Computed values

[SCAN+rVV10] monoclinic SrCaCo4Ga2B2 (space group C2, No. 5) (remark: doubtful: it includes the strain energy of another functional's geometry): mixing energy relative to SrCaCo4Ga4 and SrCaCo4B4 in the F222 structure = 104.8 meV atom⁻¹